Simulation summary

ωB97X-D3(BJ) run on gas-phase reaction Si(CH3)2(N(CH3)2)2 + Si(CH3)(OSiH3)3 → Si(CH3)3(N(CH3)2) + Si(OSiH3)3(N(CH3)2), second reactant: a molecular model of a methyl; surface modeled: a low-k organosilicate finished: length of the reacting Si–N bond in the first reactant = 1.73 Å, BO_Mayer(Si–N) of the reacting bond in reactant 1 = 1.09, Hirshfeld charge of Si in the first reactant = 0.43 e, reacting Si-C bond distance in reactant 2 = 1.84 Å, Mayer bond order in reactant 2 of the Si–C bond involved in the reaction = 1.22, Hirshfeld charge of the reacting Si atom in the second reactant = 0.57 e
detailed balance with unit sticking on rev-vdW-DF2 run on SiClF3 adsorbed on Si-terminated t-WSi2(112) (remark: this method missed its lab check on binding energies) finished: log10 of the desorption rate constant in s⁻¹ at 200 °C = 13.3, log10 of the desorption rate constant in s⁻¹ at 300 °C = 13.6, log10 of the desorption rate constant in s⁻¹ at 400 °C = 13.8
transition-state theory on optB88-vdW//r2SCAN+rVV10 run on pristine Cu(111), reaction Hf(NEtMe)4 → C12H31HfN4* + H* (by C-H scission; Hf(NEtMe)4 = tetrakis(ethylmethylamido)hafnium) at a full inhibitor layer of 3-hexyne (bound by hexyne → C6H9* + ½ H2; 2.7 per nm²), 1.48 nm² slab cell, gas phase at 10 Pa (remark: not checked against measurements; a product has no bond to the surface, and might desorb; an unconfirmed saddle; assumes that the H is carried off; the inhibitors move aside, over an unknown barrier; with estimated vibrations) finished: log10 of the site-normalized net reaction rate in s⁻¹ at 150 °C, with competing channels neglected = -10.5, log10 of the site-normalized net reaction rate in s⁻¹ at 250 °C, with competing channels neglected = -9.3, log10 of the site-normalized net reaction rate in s⁻¹ at 350 °C, with competing channels neglected = -8.5
ωB97M-V/C-PCM//B3LYP-D4 with no outer waters and a literature proton hydration energy run on the aqueous equilibrium [Al(C4H4O6)(H2O)4]⁺ ⇌ [Al(C4H3O6)(H2O)3] + H2O + H⁺, ligand, in any protonation state: L-tartrate (remark: the same calculation in ωB97M-V/SMD missed its lab check) finished: pK_a at 25 °C = -2.2
LC-ωPBE-D3(BJ)/SMD//B3LYP-D4 with no outer waters run on aqueous conversion of [Ru(C5H8NO4)(OH)(H2O)3]⁺ (octahedral, doublet, ligand bound by 1 amine N and 1 carboxyl O, protonated at carboxyl O) to [Ru(C5H7NO4)(H2O)3]⁺ (octahedral, doublet, ligand bound by 1 amine N and 2 carboxyl O), balanced by liquid water; ligand, in any protonation state: L-glutamate (remark: not checked against measurements) finished: change in standard Gibbs free energy at 25 °C = -11.3 kJ mol⁻¹
r2SCAN on HSE06 geometries run on InGaZnO4 [P2/m, No. 10], Se at the O position (Se_O), Ga and Zn ordered in rows, charge +3, spin 1/2, on the O site with 1 Ga and 3 In at a mean 2.15 Å, about C1 symmetry, nucleus: Ga with 4 O at 1.81 to 1.93 Å and 1 Se at 2.63 Å, 2.63 Å from the atom with the most spin (remark: this charge is never the stable one; the sign means little, as η is near 1) finished: e²qQ/h for ⁶⁹Ga = 29.8 MHz
r2SCAN-D4//ωB97X-D3(BJ) run on gas-phase dissociation TiCl3(OMe) → TiCl3 + OCH3 (remark: not checked against measurements) finished: bond cleavage energy at 0 K = 4.16 eV
harmonic transition-state theory on rev-vdW-DF2 run on reaction AlH2(EtCp)* → AlH2* + (EtCp)* on Al/Ir-terminated IrAl(110) (remark: this method missed its lab check on barriers; a bond is so stretched that an adsorbate may be little more than its pieces; the path may rise further; only an estimate, as no saddle converged) finished: log10 of the reverse rate constant in s⁻¹ at 300 °C, per site at unit coverages = 6.5
rev-vdW-DF2 run on cyclo[C(CHC)CHCHCHCHCH] adsorbed on Ru(10-11) finished: net atoms-in-molecules (AIM) charge of the adsorbate = -0.95 e, work function shift on adsorption at 1 adsorbate per 0.93 nm² = -0.97 eV, highest harmonic vibrational frequency of the adsorbate = 3076 cm-1
transition-state theory on rev-vdW-DF2//r2SCAN+rVV10 run on β-Ga2O3(010), hydroxylated, terminal OH 5.8 nm⁻², bridging OH 5.8 nm⁻², reaction O-H* + InMe2(dmp) → O-InMe(dmp)* + CH4 (first ligand exchange; dmp = 3-dimethylaminopropyl), 1.37 nm² supercell (remark: r2SCAN+rVV10 missed its lab check on barriers; a higher saddle may lie on the way; a lower path may exist) finished: lg(k/s⁻¹), adsorbed state → TS, at 100 °C = 5.5, lg(k/s⁻¹), adsorbed state → TS, at 200 °C = 6.9, lg(k/s⁻¹), adsorbed state → TS, at 300 °C = 7.8, lg(k/s⁻¹), adsorbed state → TS, at 400 °C = 8.4
ωB97M-V/C-PCM//B3LYP-D4 run on aqueous reaction HF + H16Si10 (SMILES [SiH2]1[SiH]2[SiH2][SiH]3[SiH2][SiH]1[SiH2][SiH]([SiH2]2)[SiH2]3) → H15FSi10 (SMILES F[SiH]1[SiH]2[SiH2][SiH]3[SiH2][SiH]([SiH2]2)[SiH2][SiH]1[SiH2]3) + H2, un-ionized molecules at 1 M in pure water, without explicit solvation (remark: checked against only a few measurements) finished: ΔrG(25 °C) = -79.5 kJ mol⁻¹
r2SCAN run on amorphous indium gallium zinc oxide with an atomic ratio of In:Ga:Zn = 4:2:3, O atom (bonded to 2 In and 1 Zn; 2.96 Å from the defect) at interstitial H (charge +1; as a hydroxyl; nearest metals In at 2.7 Å, Ga at 2.7 Å, In at 2.8 Å, In at 2.8 Å and Ga at 3.2 Å) (remark: not checked against measurements; a learned potential made the glass; without the cell's charged background, about 0.2 eV higher per unit of positive charge; with the core hole its sign may differ) finished: ΔEB(O 1s, initial state) with respect to the pristine-film O average = -0.03 eV, initial-state oxygen 1s core-electron binding energy minus that of the same atom without the defect = -0.13 eV